rhombohedral Co4NiSi10 (R-3m), +3% shear strain between [1-100] and [0001] by DFT (PBEsol) → density of electronic states g(E) within roughly 0.4 eV on either side of the Fermi level 0.297 states/eV per atom, strain energy per atom 2.614 meV/atom, shearing stress 2.218 GPa
V2Sn3S8Se2 (P3m1), -1.5% biaxial strain in the (0001) plane by PBE+D3(BJ) → density of electronic states g(E) within roughly 0.4 eV on either side of the Fermi level 0.394 states/eV per atom, spin polarisation of the electronic states near the Fermi level 68.67 %, maximum local spin moment 1.179 μ_B, strain energy per atom 3.591 meV/atom, average in-plane normal stress (+ tensile, − compressive) -2.076 GPa
Na2Mn3VO8 (R-3m) by DFT (PBEsol) → density of electronic states g(E) within roughly 0.4 eV on either side of the Fermi level 0.505 states/eV per atom, spin polarisation of the electronic states near the Fermi level 3.02 %, maximum local spin moment 2.714 μ_B
HfZr2TiN4 (Cmmm) by DFT-LDA → density of electronic states g(E) within roughly 0.4 eV on either side of the Fermi level 0.372 states/eV per atom
monoclinic W2F5 (C2/c), on the lattice of Cr2F5 by DFT (PBE) (remark: doubtful: a missing or small moment may come from starting with too little spin, or none) → density of electronic states g(E) within roughly 0.4 eV on either side of the Fermi level 0.884 states/eV per atom
monoclinic Zn4CuGaO6 (P2/m) by DFT (PBEsol) (remark: doubtful) → density of electronic states g(E) within roughly 0.4 eV on either side of the Fermi level 0.098 states/eV per atom
L10 MnPd (P4/mmm) by LDA (VWN) → density of electronic states g(E) within roughly 0.4 eV on either side of the Fermi level 0.533 states/eV per atom, maximum local spin moment 3.718 μ_B; vs measured: MnPd (CuAuI type, P4/mmm): ordered moment = 4.4 μB (for Mn, 298 K, neutron diffraction)
monoclinic HfMo2N3 (C2/m), +1.6% uniaxial strain along [010], other dimensions held by DFT (PBEsol) → density of electronic states g(E) within roughly 0.4 eV on either side of the Fermi level 0.364 states/eV per atom
monoclinic HfNbN2 (C2/m) by DFT (PBEsol) → density of electronic states g(E) within roughly 0.4 eV on either side of the Fermi level 0.377 states/eV per atom
cubic Ta4AlTe4Se4 (F-43m) by DFT (PBEsol) (remark: doubtful: the average over energy may be far from the value at the Fermi level itself, and can even change the other way) → density of electronic states g(E) within roughly 0.4 eV on either side of the Fermi level 0.583 states/eV per atom
TiNb2N3 (C2/m), C2/m order by PW91 → density of electronic states g(E) within roughly 0.4 eV on either side of the Fermi level 0.447 states/eV per atom
trigonal PdNi6Cu2Sn3 (P-3m1), at 6 GPa by r2SCAN meta-GGA → density of electronic states g(E) within roughly 0.4 eV on either side of the Fermi level 0.519 states/eV per atom
hexagonal Nb3Se4 (P6_3/m) by vdW-DF → density of electronic states g(E) within roughly 0.4 eV on either side of the Fermi level 0.512 states/eV per atom
monoclinic ZrTiV2Co4Si4 (Pm), -2% biaxial strain in the (001) plane by DFT (PBE) → density of electronic states g(E) within roughly 0.4 eV on either side of the Fermi level 0.804 states/eV per atom, strain energy per atom 11.24 meV/atom, average in-plane normal stress (+ tensile, − compressive) -7.022 GPa
W3NbS8 (P-6m2) by DFT-LDA → density of electronic states g(E) within roughly 0.4 eV on either side of the Fermi level 0.188 states/eV per atom
La-123 (Ba2LaCu3O7), at 5 GPa by DFT (PBEsol) → density of electronic states g(E) within roughly 0.4 eV on either side of the Fermi level 0.335 states/eV per atom
ScB5N6 (P3m1) by PBE+D3(BJ) (remark: doubtful) → density of electronic states g(E) within roughly 0.4 eV on either side of the Fermi level 0.104 states/eV per atom
trigonal Sn3Si7C2 (P3m1) by r2SCAN meta-GGA → density of electronic states g(E) within roughly 0.4 eV on either side of the Fermi level 0.193 states/eV per atom
hexagonal TiCo6Ge6 (P6/mmm), +1% biaxial strain in the (11-20) plane by DFT-LDA → density of electronic states g(E) within roughly 0.4 eV on either side of the Fermi level 0.842 states/eV per atom
hexagonal TaNbVN3 (P-6m2), P-6m2 order with 0% unlike pairs by DFT-LDA → density of electronic states g(E) within roughly 0.4 eV on either side of the Fermi level 0.168 states/eV per atom, energy relative to the P3m1 ordering 1.755 meV/atom
monoclinic RuCo3Si8 (C2/m), at 1.5 GPa by DFT (PBE) → density of electronic states g(E) within roughly 0.4 eV on either side of the Fermi level 0.429 states/eV per atom
trigonal GaB5N3P3 (P3m1), at 1.5 GPa by rev-vdW-DF2 → density of electronic states g(E) within roughly 0.4 eV on either side of the Fermi level 0.100 states/eV per atom
monoclinic Mg10GeBi (C2) by vdW-DF-C09 (remark: doubtful: the k-mesh, or the interpolation on it, may be too coarse) → density of electronic states g(E) within roughly 0.4 eV on either side of the Fermi level 0.431 states/eV per atom
orthorhombic WMoS3O (Imma) by TPSS → density of electronic states g(E) within roughly 0.4 eV on either side of the Fermi level 0.618 states/eV per atom